Density: calculated and measured

Li2BeSiO4 (Pc)
- calculated, PBE: 2.63 g/cm³
- calculated, PBEsol: 2.695 g/cm³
- calculated, HSE06: 2.72 g/cm³
- lab: 2.688 g/cm³ (liberite)
- lab: 2.69 g/cm³ (liberite, measured specific gravity)

Na4Sn3F10 (C2/c)
- calculated, r2SCAN: 3.62 g/cm³
- lab: 3.42 g/cm³ (single crystal, X-ray diffraction)

BaPt(CN)4·4H2O (C2/c)
- calculated, r2SCAN+rVV10: 3.34 g/cm³
- lab: 3.09 g/cm³ (single crystal)
- lab: 3.05 g/cm³

TbIG (Tb3Fe5O12)
- calculated, r2SCAN+U: 6.58 g/cm³
- lab: 6.55 g/cm³ (garnet, X-ray density)
- lab: 6.533 g/cm³ (garnet, theoretical density from lattice constant)

Li4RhH4 (I4/m)
- calculated, PBEsol: 2.86 g/cm³
- calculated, r2SCAN: 2.81 g/cm³
- calculated, r2SCAN+rVV10: 2.84 g/cm³
- lab: 2.707 g/cm³ (tetragonal, single crystal, single-crystal X-ray diffraction)

Ge3As2Te6 (R-3m)
- calculated, HSE06+D3: 6.74 g/cm³
- calculated, optB86b-vdW: 6.29 g/cm³
- calculated, r2SCAN: 6.13 g/cm³
- lab: 6.29 g/cm³ (trigonal, X-ray density)

Th3Ge2 (P4/mbm)
- calculated, PBE: 10.51 g/cm³
- calculated, r2SCAN+rVV10: 10.63 g/cm³
- calculated, r2SCAN: 10.5 g/cm³
- lab: 10.54 g/cm³ (Th3Si2 type, X-ray)
- lab: 10.48 g/cm³ (tetragonal)

C15 ZrZn2 (Fd-3m)
- calculated, PBEsol: 7.646 g/cm³
- calculated, PBE: 7.273 g/cm³
- calculated, r2SCAN: 7.42 g/cm³
- lab: 7.16 g/cm³ (cubic)

botallackite (Cu2(OH)3Cl)
- calculated, r2SCAN+rVV10: 3.69 g/cm³
- calculated, r2SCAN+U+rVV10: 3.7 g/cm³
- lab: 3.6 g/cm³ (botallackite, approximate)
- lab: 3.598 g/cm³ (botallackite, from X-ray cell)

Tb3CuSiS7 (P63)
- calculated, r2SCAN: 5.44 g/cm³
- lab: 5.493 g/cm³ (hexagonal, calculated from X-ray cell)

sillimanite (Al2SiO5)
- calculated, PBE: 3.132 g/cm³
- calculated, PBEsol: 3.214 g/cm³
- calculated, r2SCAN: 3.24 g/cm³
- lab: 3.25 g/cm³ (fibrolite (sillimanite))
- lab: 3.2 g/cm³ (sillimanite, specific gravity)

vacancy-ordered double perovskite Cs2TeCl6
- calculated, PBE: 3.159 g/cm³
- calculated, r2SCAN: 3.41 g/cm³
- calculated, PBEsol: 3.545 g/cm³
- lab: 3.51 g/cm³ (cubic)
- lab: 3.5 g/cm³

ilmenite NaBiO3
- calculated, HSE06: 6.47 g/cm³
- calculated, PBEsol: 6.403 g/cm³
- calculated, r2SCAN: 6.49 g/cm³
- lab: 6.5 g/cm³ (given as relative density)

AlH3 (R-3c)
- calculated, HSE06: 1.5 g/cm³
- calculated, PBE: 1.457 g/cm³
- calculated, r2SCAN: 1.49 g/cm³
- lab: 1.48 g/cm³
- lab: 1.42 g/cm³

Li3AlN2 (Ia-3)
- calculated, r2SCAN: 2.41 g/cm³
- calculated, r2SCAN+rVV10: 2.42 g/cm³
- lab: 2.33 g/cm³ (cubic, experimental)

Cr (I-43m)
- calculated, PBE: 7.269 g/cm³
- lab: 7.507 g/cm³ (γ, α-Mn type, 293 K, X-ray density)